Calculated properties

[r²SCAN on a learned potential's geometries] single F atom inserted into amorphous Al₆₀Ti₄₀, mean over cells (remark: the chain of hops may not join up in DFT; a learned potential made the glass): mean jump distance along the easiest infinite diffusion path = 1.6 Å